An O atom (bonded to 1 In, 2 Ga and 1 Zn; 2.73 Å from the defect) at an O vacancy (charge 0; the missing O was bonded to 1 In, 1 Ga and 1 Zn; nearest metals In at 2.3 Å, Zn at 2.3 Å, Ga at 2.6 Å, Ga at 2.6 Å and Zn at 3.2 Å) in amorphous phase of In-Ga-Zn-O with 1:4:1 cation stoichiometry was studied in HSE06 on r2SCAN geometries (remark: such values missed their lab check; a learned potential made the glass; it may ionize in a larger cell; includes a lasting rearrangement of the glass), where its quadrupole coupling C_Q of ¹⁷O equals -1.98 MHz. Within r2SCAN with semicore states, an O atom (bonded to 2 In and 1 Zn at 1.93 to 2.10 Å) in amorphous phase of In-Ga-Zn-O with 4:1:1 cation stoichiometry (quenched, defect-free, sample ID 7) (remark: such values missed their lab check; a learned potential made the glass) is found to have a quadrupole coupling C_Q of ¹⁷O of 4.71 MHz. Within r2SCAN meta-GGA, an O atom (bonded to 1 In, 1 Ga and 2 Zn; 2.83 Å from the defect) at an O vacancy (charge 0; the missing O was bonded to 1 In, 1 Ga and 2 Zn; nearest metals In at 1.7 Å, Zn at 1.9 Å, Zn at 2.2 Å, Ga at 2.6 Å and In at 3.6 Å) in amorphous phase of In-Ga-Zn-O with 3:2:1 cation stoichiometry (remark: such values missed their lab check; a learned potential made the glass; includes a lasting rearrangement of the glass) is found to have a quadrupole coupling C_Q of ¹⁷O of -4.30 MHz and a field-gradient asymmetry η of 0.39. Within HSE06 on r2SCAN geometries, an O atom (bonded to 1 In and 2 Ga; 3.19 Å from the defect) at an O vacancy holding two H (charge +2; as one H on metal and a hydroxyl; the missing O was bonded to 2 In and 2 Ga; nearest metals Ga at 2.0 Å, In at 2.3 Å, Ga at 2.3 Å, In at 3.0 Å and In at 3.3 Å) in a-In-Ga-O (cation ratio In:Ga = 1:1) (remark: such values missed their lab check; a learned potential made the glass) is found to have a quadrupole coupling C_Q of ¹⁷O of 6.15 MHz. An O atom (bonded to 2 In and 2 Zn; 2.66 Å from the defect) at interstitial H (charge -1; as H on metal; nearest metals Zn at 1.7 Å, Zn at 1.9 Å, In at 2.3 Å, Ga at 2.4 Å and Zn at 3.1 Å) in amorphous phase of In-Ga-Zn-O with 5:1:3 cation stoichiometry was studied in r2SCAN meta-GGA (remark: such values missed their lab check; a learned potential made the glass; usually not the lowest form at this charge), where its quadrupole coupling C_Q of ¹⁷O equals 2.66 MHz and its field-gradient asymmetry η equals 0.67. Within LAK on r2SCAN geometries, an O atom (bonded to 2 In and 1 Ga; 2.36 Å from the defect) at interstitial H (charge +1; as a hydroxyl; nearest metals In at 2.6 Å, In at 2.6 Å, In at 2.6 Å, Ga at 2.7 Å and In at 2.8 Å) in amorphous phase of In-Ga-Zn-O with 3:1:1 cation stoichiometry (remark: such values missed their lab check; a learned potential made the glass; includes a lasting rearrangement of the glass) is found to have a quadrupole coupling C_Q of ¹⁷O of 3.67 MHz. Within HSE06 on r2SCAN geometries, an O atom (bonded to 2 In, 1 Ga and 1 Zn; 2.77 Å from the defect) at an O vacancy with one H 2.2 Å away (charge -1; as H on metal; the missing O was bonded to 1 In, 1 Ga and 1 Zn; the metals nearest to the vacant site are In at 1.6 Å, Ga at 1.7 Å, Zn at 2.5 Å, Zn at 2.7 Å and Ga at 3.7 Å) in InGaZnO4 with an amorphous structure (remark: such values missed their lab check; a learned potential made the glass; metals trap two of the electrons, and in HSE06 such forms are almost never as stable as charge +1) is found to have a quadrupole coupling C_Q of ¹⁷O of -3.25 MHz. An O atom (bonded to 3 In and 1 Zn; 2.91 Å from the defect) at an O vacancy holding one H (charge +1; as H on metal; the missing O was bonded to 2 In and 2 Zn; nearest metals Zn at 1.8 Å, In at 2.0 Å, In at 2.5 Å, Zn at 2.7 Å and In at 3.5 Å) in amorphous In-Ga-Zn oxide (In:Ga:Zn = 2:1:3) was studied in LAK on r2SCAN geometries (remark: such values missed their lab check; a learned potential made the glass; the sign means little, as η is near 1), where its quadrupole coupling C_Q of ¹⁷O equals -2.55 MHz.